| Compound | Space group | Method | Enthalpy of formation [eV/atom] |
|---|---|---|---|
| ordered SnSe0.5S0.5 | R3m, #160 | DFT-r2SCAN | -0.40 |